First-principles data

Within rev-vdW-DF2, SiICH3 adsorbed on Mo/Si-terminated tetragonal MoSi2(110) (remark: this method missed its lab check; some starts fell apart, so it may be short-lived) is found to have a formation energy ΔE_f with respect to gaseous CH4, SiH4, HI and H2 of -1.86 eV.

Within r2SCAN+rVV10//rev-vdW-DF2, SiBrI2 adsorbed on Si-terminated ZrSi2(021) (axes c < a < b) (remark: the same calculation in rev-vdW-DF2 missed its lab check; some starts fell apart, so it may be short-lived) is found to have a formation energy ΔE_f with respect to gaseous HBr, SiH4, HI and H2 of -3.65 eV.

O interstitial (O_i) near the interface, m-ZrO2(001) on a-SiO2 (2.4 Å into the monoclinic ZrO2 from interface 1, bonded to 1 O at charge +2, bonded to 1 Si + 1 Zr at charge -2, Fermi level at the VBM of monoclinic ZrO2, against O2 molecules) was studied in HSE06 (remark: one site in one model; includes a wider rearrangement of the stack; the defect moves or rebonds away from this site; not converged with the cell's size; its depth differs with its charge; not checked against measurements), where its formation energy (q = +2) equals -3.49 eV.

SiH2Cl adsorbed on Ru/Si-terminated CsCl-type RuSi(110) precovered with 6.2 CO per nm² (surface cell area 0.97 nm²) was studied in r2SCAN+rVV10//rev-vdW-DF2 (remark: the same calculation in rev-vdW-DF2 missed its lab check on clean surfaces), where its formation energy relative to SiH4(g), HCl(g) and H2(g) equals -2.17 eV and its change in adsorbate binding energy from the clean surface (positive = weakened, negative = strengthened) equals 0.21 eV.

an O vacancy occupied by a single H atom in amorphous In-Ga-Sn-O (In:Ga:Sn = 4:1:1) (site-averaged, Fermi level at the conduction band minimum (n-type limit), ½O2 and ½H2 references) was studied in DD-PBE0 (remark: a learned potential made the glass; not checked against measurements), where its defect formation energy, q = +1 equals 3.08 eV.

As at the Ga site near the cation-terminated In0.5Ga0.5As(001) interface with Al2O3 on top (3.1 Å into the In0.5Ga0.5As from interface 1, the upper cation-terminated (001) face of In0.5Ga0.5As against Al2O3, at a site bonded to 4 As, Fermi level at the VBM of In0.5Ga0.5As, against grey As and α-Ga) was studied in HSE06 (remark: one site in one model; a hybrid's energy for a metal is a doubtful reference; not checked against measurements), where its formation energy (q = +2) equals 1.49 eV and its formation energy (q = +1) equals 1.72 eV.

Zr(CH3CH(CH2)CH3)I3 adsorbed on Al-terminated D023-ZrAl3(110) was studied in rev-vdW-DF2 (remark: this method missed its lab check), where its formation energy referenced to solid Zr and gas-phase CH4, HI and H2 equals -3.95 eV.

Within RPBE//rev-vdW-DF2, atomic C on CO-precovered (3.4 nm⁻²) Co/Si-terminated CoSi(100) (surface cell area 1.17 nm²) (remark: the same calculation in rev-vdW-DF2 missed its lab check on clean surfaces; the surface itself rearranges) is found to have an energy of formation from CH4(g) and H2(g) of 3.07 eV and a change in adsorbate binding energy from the clean surface (positive = weakened, negative = strengthened) of -0.02 eV.

Within HSE06, an O vacancy near the interface of Si2N2O on Si(001) (1.9 Å into the amorphous Si2N2O from interface 1, at a site bonded to 2 Si, Fermi level at the VBM of Si, against O2 molecules) (remark: one site in one model; not checked against measurements) is found to have a formation energy (q = +2) of 6.64 eV, a formation energy (q = +1) of 7.13 eV and a formation energy (q = 0) of 5.07 eV.

Within HSE06, interstitial O in the SiO2/Si(110) interface region (d = 1.7 Å into Si, interface 1, q = 0: bonded to 2 Si, q = -2: bonded to 2 Si, E_F at VBM of Si, referenced to O2 molecules) (remark: one site in one model; the defect moves or rebonds away from this site; not checked against measurements) is found to have a formation energy (q = 0) of -3.22 eV.

Within DD-PBE0, F on O's site in amorphous In-Ga-Zn oxide (In:Ga:Zn = 2:3:1) (mean over sites, Fermi level at the conduction band minimum, against ½F2 and ½O2) (remark: a learned potential made the glass; not checked against measurements) is found to have a defect formation energy, q = +1 of -0.31 eV.

a silicon vacancy close to the interface between a SiO2 overlayer and 4H-SiC(1-100) (1.0 Å into the 4H-SiC from interface 1, at a site bonded to 3 C + 1 O, Fermi level at the VBM of 4H-SiC, against Si) was studied in r²SCAN (remark: one site in one model; the defect moves or rebonds away from this site; includes a wider rearrangement of the stack; not checked against measurements), where its formation energy (q = +2) equals 3.71 eV, its formation energy (q = +1) equals 4.37 eV, its formation energy (q = 0) equals 5.52 eV and its formation energy (q = -1) equals 7.33 eV.

Within HISS, interstitial K in the Si4O5N2/Si(001) interface region (0.3 Å into the Si from interface 2, bonded to 1 H + 2 N + 6 O at charge +1, bonded to 1 H + 2 N + 2 O + 2 Si at charge -1, Fermi level at the VBM of Si, against bcc K) (remark: one site in one model; includes a wider rearrangement of the stack; a hybrid's energy for a metal is a doubtful reference; not checked against measurements) is found to have a formation energy (q = 0) of 3.43 eV and a formation energy (q = -1) of 4.87 eV.

Within r²SCAN, Zn-on-Si substitutional defect near the amorphous SiO2/amorphous InGaZnO4 heterointerface (5.7 Å into the amorphous SiO2 from interface 2, at a site bonded to 4 O, Fermi level at the VBM of amorphous InGaZnO4, against hcp Zn and Si) (remark: one site in one model; not checked against measurements) is found to have a formation energy (q = 0) of 8.98 eV and a formation energy (q = -1) of 9.83 eV.

Within r²SCAN, W on In's site near the interface of amorphous HfO2 on amorphous In3GaZn2O8 (0.7 Å into the amorphous In3GaZn2O8 from interface 2, at a site bonded to 6 O, Fermi level at the VBM of amorphous In3GaZn2O8, against bcc W and tetragonal In) (remark: one site in one model; includes a wider rearrangement of the stack; not converged with the cell's size; not checked against measurements) is found to have a formation energy (q = +3) of -6.17 eV.

the SiHCl2 adsorbate on the NiSi(111) slab with mixed Ni–Si termination and a pre-existing adlayer of 8.6 CO units per nm² (surface cell area 1.16 nm²) was studied in rev-vdW-DF2 (remark: this method missed its lab check on clean surfaces; the layer rearranges into a higher form than its reference, and a lower one may exist), where its formation energy relative to HCl(g), SiH4(g) and H2(g) equals -1.74 eV and its change in adsorbate binding energy from the clean surface (positive = weakened, negative = strengthened) equals 0.91 eV.

Within HISS, interstitial hydrogen near the interface between amorphous HfO2 and monolayer WS2 (0.4 Å into the monolayer WS2 from interface 1, bonded to 1 O at charge +1, bonded to 1 Hf at charge -1, Fermi level at the VBM of monolayer WS2, against H2 molecules) (remark: one site in one model; its depth differs with its charge; not checked against measurements) is found to have a formation energy (q = -1) of 2.60 eV.

Al(C2H5)Cl on Al-terminated Ni2Al3(10-11) was studied in rev-vdW-DF2 (remark: this method missed its lab check), where its formation energy referenced to solid Al and gas-phase CH4, HCl and H2 equals -0.93 eV.

interstitial O atom in the vicinity of the a-La2O3/a-SiO2 interface (site 3.3 Å deep on the a-La2O3 side of interface 1, coordination 3 La + 1 O for q = 0, 4 La for q = -2, E_F at the a-La2O3 VBM, chemical potential from molecular O2) was studied in HISS (remark: one site in one model; not checked against measurements), where its formation energy (q = 0) equals -0.52 eV.

Al(CH3)2 adsorbed on Al-terminated θ-CuAl2(001) precovered with 3.8 (Cp) per nm² (1.83 nm² cell) was studied in optB88-vdW//rev-vdW-DF2 (remark: the same calculation in rev-vdW-DF2 missed its lab check on clean surfaces; the surface itself rearranges; an adsorbed state may be short-lived; the search may have missed a lower arrangement of the layer), where its formation energy w.r.t. Al(s) + CH4(g) + H2(g) equals 1.24 eV.

Within r2SCAN+rVV10//rev-vdW-DF2, the (CH3)3CN adsorbate on the aluminum-terminated (110) face of Al3Ta already covered by 17.2 additional aluminum atoms per square nanometer (surface cell area 1.4 nm²) (remark: the same calculation in rev-vdW-DF2 missed its lab check on clean surfaces) is found to have a formation energy relative to CH4(g), NH3(g) and H2(g) of 1.59 eV and a change in adsorbate binding energy from the clean surface (positive = weakened, negative = strengthened) of -0.33 eV.

Within HISS, N-on-O substitutional defect near the amorphous Al2O3/amorphous InGa3Zn2O8 heterointerface (6.3 Å into the amorphous InGa3Zn2O8 from interface 1, at a site bonded to 1 Ga + 2 In + 1 Zn, Fermi level at the VBM of amorphous InGa3Zn2O8, against N2 molecules and O2 molecules) (remark: one site in one model; includes a wider rearrangement of the stack; a lower state of another sort isn't counted; not converged with the cell's size; an unsure charge correction; not checked against measurements) is found to have a formation energy (q = +4) of -7.10 eV.

Al(C2H5)2Cp adsorbed on Al-terminated NiAl(100) was studied in RPBE//rev-vdW-DF2 (remark: the same calculation in rev-vdW-DF2 missed its lab check; an adsorbate's ring lies on the surface, and has nearly left its metal), where its formation energy (against Al(C2H5)2Cp(g)) equals -1.11 eV and its formation energy w.r.t. Al(s) + CH4(g) + H2(g) equals 8.63 eV.

chlorine incorporated in place of oxygen in a low-density amorphous InGaZnO4 network (mass density 5.53 g/cm³) (O site whose first shell was In at 2.14, 2.18, 2.25 and 2.26 Å, electron chemical potential at the CBM, atomic chemical potentials set by ½Cl2 and ½O2) was studied in DD-PBE0 (remark: a learned potential made the glass; not checked against measurements; one site in one model), where its defect formation energy, q = +1 equals 0.96 eV.

atomic H adsorbed on Mo(110) precovered with 1.1 PhMe per nm² (1.75 nm² cell) was studied in optB88-vdW//rev-vdW-DF2 (remark: the same calculation in rev-vdW-DF2 missed its lab check on clean surfaces), where its reaction energy of formation from gaseous H2 equals -0.69 eV.

interstitial H atom in the vicinity of the a-La2O3/a-HfO2 interface (z = 0.1 Å into a-La2O3 (z = 0 at interface 1), nearest bonded atoms 1 O at q = +1, 1 Hf and 2 La at q = -1, ε_F = ε_VBM of a-La2O3, μ set by molecular H2) was studied in HSE06 (remark: one site in one model; not checked against measurements), where its formation energy (q = +1) equals -2.97 eV and its formation energy (q = -1) equals 3.25 eV.

COOH adsorbed on the Ru(0001) surface precovered with 5.9 × 10^14 CO/cm² (surface cell area 1.02 nm²) was studied in RPBE//rev-vdW-DF2 (remark: the same calculation in rev-vdW-DF2 missed its lab check on clean surfaces), where its formation energy relative to H2O(g), CH4(g) and H2(g) equals 2.23 eV and its change in adsorbate binding energy from the clean surface (positive = weakened, negative = strengthened) equals 0.36 eV.

Within RPBE//rev-vdW-DF2, single-atom N adsorbate on the Ir(100) facet (remark: the same calculation in rev-vdW-DF2 missed its lab check) is found to have an energy of formation from NH3(g) and H2(g) of 1.03 eV.

Within RPBE//rev-vdW-DF2, atomic H on N(CH3)2-precovered (4.3 nm⁻²) Al/Sc-terminated Al3Sc(111) (surface cell area 1.16 nm²) (remark: the same calculation in rev-vdW-DF2 missed its lab check on clean surfaces) is found to have a reaction energy of formation from gaseous H2 of -0.17 eV and a change in adsorbate binding energy from the clean surface (positive = weakened, negative = strengthened) of 0.13 eV.

interstitial O atom in the vicinity of the a-HfO2/a-In2O3 interface (site 6.8 Å deep on the a-In2O3 side of interface 1, coordination 1 In + 2 O for q = +2, 4 In for q = -2, E_F at the a-In2O3 VBM, chemical potential from molecular O2) was studied in r²SCAN (remark: one site in one model; includes a wider rearrangement of the stack; its depth differs with its charge; not checked against measurements), where its formation energy (q = -2) equals 3.40 eV.

amorphous gallium zinc oxide (1:1 Ga:Zn) with one O replaced by N (O site with bond lengths of 1.85, 1.89 Å (O–Ga) and 2.12, 2.25 Å (O–Zn) before defect formation, ε_F at the CBM, μ = ½E(N2) and ½E(O2)) was studied in HSE06 (remark: a learned potential made the glass; not checked against measurements, and a related check on crystals missed; one site in one model), where its defect formation energy, q = +1 equals 6.55 eV and its defect formation energy, q = -1 equals 3.42 eV.

SiH3 on Si-terminated NiSi2(111) with 1.7 preadsorbed PF3 per nm² (surface cell area 1.15 nm²) was studied in rev-vdW-DF2 (remark: this method missed its lab check on clean surfaces; an adsorbed state may be short-lived), where its energy of formation from SiH4(g) and H2(g) equals -0.72 eV and its change in adsorbate binding energy from the clean surface (positive = weakened, negative = strengthened) equals -0.08 eV.